Computed values

fragmentation of adsorbed CHCHCC into C<sub>2</sub>H<sub>2</sub> and C2 adspecies on Si-terminated CoSi<sub>2</sub>(111) by rev-vdW-DF2 (remark: not checked against measurements) -> reaction energy with each species adsorbed separately 0.13 eV
an isolated pair of neutral H and Se atoms, lowest electronic state found, head-on collision, by centre-of-mass energy by scalar-relativistic Hartree-Fock (remark: not checked against measurements) -> turning-point distance for a collision energy of 1 eV 1.079 Å, turning-point distance for a collision energy of 3 eV 1.010 Å, turning-point distance for a collision energy of 10 eV 0.870 Å, turning-point distance for a collision energy of 30 eV 0.690 Å, turning-point distance for a collision energy of 100 eV 0.4646 Å, turning-point distance for a collision energy of 300 eV 0.2952 Å
Ir/Cu(111) (single adatom, 1.5% biaxial compression) by transition-state theory on PBEsol with r2SCAN+rVV10's prefactor (remark: not checked against measurements) -> surface-diffusion hop rate per path, lowest-barrier direction, 25 °C 4.5e+10 s⁻¹, surface-diffusion hop rate per path, lowest-barrier direction, 100 °C 9.7e+10 s⁻¹
electron-induced cleavage of a free GeH<sub>3</sub>(NH<sub>2</sub>) molecule into neutral GeH<sub>3</sub>, the NH<sub>2</sub>⁺ fragment ion and 2 outgoing electrons by PBE0-D3(BJ)//ωB97X-D3(BJ) (remark: not checked against measurements) -> thermodynamic energy threshold E<sub>thr</sub> at 0 K 14.53 eV